Calculated properties

[r2SCAN on r2SCAN+rVV10 geometries] clean (100)-oriented TiN surface, surface Ti atom (bonded to 5 N, and to O of the adsorbate; 0.5 Å above the adsorbate-free surface's top heavy atom) beside reacted N2O (split into N2 (on Ti) and O (on Ti)), adsorbed at an areal density of 0.86/nm² (remark: other products may be lower): Bader atomic charge q(Ti) in the electronic ground state = 1.99 e, final-state Bader charge of Ti, including the core-hole charge = 1.69 e